At the LDA level, the (11-20) surface plane of hexagonal AlCu [P-6m2] (t_film = 4.1 Å) shows an electron work function of 4.61 eV.